Formula	Symmetry	System	Functional	Remark	Theoretical band gap [eV]
Li2BaSi	Pmmn	(100) surface, 9.3 Å film	PW91	-	0.42
ordered InP0.6Sb0.4	R3m, No. 160	-	PBE0	-	0.38
HfSi4C5(100) surface	I-4, No. 82	7.1 Å thick film	r2SCANh	doubtful: the step to a band edge, which was taken from another method's bands, may not hold here	0.46
ordered Sn0.75Si0.25O2	Immm, No. 71	-	HSE06@PBE	-	3.54